Simulation summary

ferroelectric orthorhombic hafnium oxide, (H$_{i}$–F$_{O}$) defect complex, charge -1, spin 1/2, on the O site with 3 Hf at a mean 2.10 Å, about C1 symmetry, nucleus: Hf with 7 O at 2.03 to 2.26 Å, 5.88 Å from the atom with the most spin by PBEsol on HSE06 geometries (remark: this charge is never the stable one; the electron may be partly the host's own) -> net spin on the atom (in its Voronoi cell) 0.011 electrons
zirconium silicate (space group I4$_{1}$/amd, No. 141), (Y$_{Zr}$–P$_{Si}$) defect complex, charge +1, spin 1/2, about Cs symmetry, nucleus: Si with 4 O at 1.59 to 1.69 Å, 1.69 Å from the atom with the most spin by PBEsol on HSE06 geometries -> net spin on the atom (in its Voronoi cell) -0.007 electrons
wurtzite AlN (space group P63mc), Co on Al's site, charge -1, spin 3/2, about C3v symmetry, nucleus: Co with 4 N at 2.02 to 2.03 Å, part of the defect and with the most spin by r2SCAN on HSE06 geometries -> net spin on the atom (in its Voronoi cell) 2.544 electrons
α-alumina (space group R$\bar{3}$c, No. 167), Ni$_{i}$ defect, charge +2, spin 1, about S6 symmetry, nucleus: Ni with 6 O at 1.97 Å and 2 Al at 2.24 Å, part of the defect and with the most spin by PBEsol on HSE06 geometries -> net spin on the atom (in its Voronoi cell) 1.448 electrons
silicon, (Te$_{Si}$–Au$_{Si}$) defect complex, charge +1, spin 1, about C3v symmetry, nucleus: Si with 4 Si at 2.35 to 2.36 Å, 7.71 Å from the atom with the most spin, mean of 6 alike by hybrid DFT (HSE06) (remark: the ground state is unsure) -> net spin on the atom (in its Voronoi cell) 0.015 electrons, net s spin on the atom (in its PAW sphere) 0.001 electrons, net p spin on the atom (in its PAW sphere) 0.006 electrons, net d spin on the atom (in its PAW sphere) 0.001 electrons
baddeleyite (zirconia), (Sc$_{Zr}$–Cl$_{O}$) defect complex, charge -1, spin 1/2, on the O site with 3 Zr at a mean 2.09 Å, about C1 symmetry, nucleus: Zr with 7 O at 2.07 to 2.28 Å, 3.14 Å from the atom with the most spin by PBEsol on HSE06 geometries -> net spin on the atom (in its Voronoi cell) 0.157 electrons
rutile tin dioxide (space group P4$_{2}$/mnm, No. 136), (Zn$_{Sn}$–Zn$_{Sn}$) defect complex, charge -3, spin 1/2, about Cs symmetry, nucleus: Sn with 6 O at 2.00 to 2.10 Å, 2.1 Å from the atom with the most spin by PBEsol on HSE06 geometries (remark: a mean over unlike nuclei or directions; another electronic state than HSE06's) -> net spin on the atom (in its Voronoi cell) -0.006 electrons
β-silicon nitride, (Hf$_{Si}$–C$_{Si}$) defect complex, charge -3, spin 1/2, about C1 symmetry, nucleus: Hf with 5 N at 2.03 to 2.32 Å, part of the defect, 3.17 Å from the atom with the most spin by PBEsol on HSE06 geometries -> net spin on the atom (in its Voronoi cell) 0.077 electrons
InGaZnO4 (space group P2/m), N on O's site next to W on In's site, Ga and Zn ordered in rows, charge +1, spin 1/2, on the In site with 6 O at a mean 2.19 Å and the O site with 1 Ga and 3 In at a mean 2.15 Å, about Cs symmetry, nucleus: W with 1 N at 1.80 Å and 5 O at 2.02 to 2.33 Å, part of the defect and with the most spin by hybrid DFT (HSE06) (remark: sensitive to the k-mesh) -> net spin on the atom (in its Voronoi cell) 0.789 electrons, net s spin on the atom (in its PAW sphere) 0.069 electrons, net p spin on the atom (in its PAW sphere) 0.002 electrons, net d spin on the atom (in its PAW sphere) 0.755 electrons
α-quartz silica (space group P3$_{2}$21, No. 154), (Mg$_{Si}$–Ga$_{Si}$) defect complex, charge 0, spin 1/2, about C1 symmetry, nucleus: Si with 4 O at 1.56 to 1.64 Å, 3.96 Å from the atom with the most spin by DD-PBE0 on HSE06 geometries -> net spin on the atom (in its Voronoi cell) 0.000 electrons
3C-SiC (space group F-43m), Ni on Si's site, 3C polytype, charge +1, spin 1/2, about C3v symmetry, nucleus: Si with 4 C at 1.87 to 1.91 Å, 3.08 Å from the atom with the most spin, mean of 6 alike by PBEsol on HSE06 geometries -> net spin on the atom (in its Voronoi cell) 0.002 electrons
zincblende Si$_{0.5}$Ge$_{0.5}$, Ag$_{Si}$ defect, an ordered alloy, charge -2, spin 1/2, about C1 symmetry, nucleus: Ge with 4 Si at 2.40 to 2.41 Å, 3.89 Å from the atom with the most spin by PBEsol on HSE06 geometries -> net spin on the atom (in its Voronoi cell) 0.027 electrons